orthorhombic NiCoB₂ (space group No. 26) by RPA@r²SCAN => mixing energy relative to CoB and NiB in the Pnma structure 3.245 meV/atom